DFT results

PBEsol on r²SCAN geometries gives interstitial Fe (Fe_i) diffusion in tetragonal tungsten disilicide (WSi2) (I4/mmm, no. 139) a transition-state iron magnetic moment of 0 Bohr magnetons.